{"formula": "tetragonal TiTaVO₆", "sg": "P4̄2₁m", "xc": "derived from displacements and Berry phases for the dielectric response (r²SCAN)", "average frequency ω_avg of the polar lattice vibrations [1/cm]": 39}
{"formula": "rhombohedral TbFeO₃ (terbium orthoferrite)", "sg": "R3c", "xc": "derived from displacements and Berry phases for the dielectric response (r²SCAN+U)", "average frequency ω_avg of the polar lattice vibrations [1/cm]": 254}
{"formula": "triclinic Gd₃CuO₆", "sg": "P1̄", "xc": "derived from displacements and Berry phases for the dielectric response (r²SCAN+U)", "average frequency ω_avg of the polar lattice vibrations [1/cm]": 127}
{"formula": "trigonal LiCr(TeO₃)₂", "sg": "P3", "xc": "derived from displacements and Berry phases for the dielectric response (r²SCAN+U)", "average frequency ω_avg of the polar lattice vibrations [1/cm]": 273}
{"formula": "h-yttrium orthoferrite", "sg": "P6₃cm", "xc": "derived from displacements and Berry phases for the dielectric response (r²SCAN+U)", "average frequency ω_avg of the polar lattice vibrations [1/cm]": 307}
{"formula": "orthorhombic CdVO₃", "sg": "Pnma", "xc": "derived from displacements and Berry phases for the dielectric response (r²SCAN+U)", "average frequency ω_avg of the polar lattice vibrations [1/cm]": 182}
{"formula": "monoclinic La₂Gd₂Cu₂MnO₁₀", "sg": "P2₁/c", "xc": "derived from displacements and Berry phases for the dielectric response (r²SCAN+U)", "average frequency ω_avg of the polar lattice vibrations [1/cm]": 197}
{"formula": "orthorhombic TiV₂O₆", "sg": "Pmn2₁", "xc": "derived from displacements and Berry phases for the dielectric response (r²SCAN+U)", "average frequency ω_avg of the polar lattice vibrations [1/cm]": 250}
{"formula": "orthorhombic MgVO₃", "sg": "Pnma", "xc": "derived from displacements and Berry phases for the dielectric response (r²SCAN+U)", "average frequency ω_avg of the polar lattice vibrations [1/cm]": 23}
{"formula": "orthorhombic CmTiMoO₆", "sg": "Pna2₁", "xc": "derived from displacements and Berry phases for the dielectric response (r²SCAN+U)", "average frequency ω_avg of the polar lattice vibrations [1/cm]": 160}
{"formula": "monoclinic Gd₂CuTiO₆", "sg": "P2₁/c", "xc": "derived from displacements and Berry phases for the dielectric response (r²SCAN+U)", "average frequency ω_avg of the polar lattice vibrations [1/cm]": 195}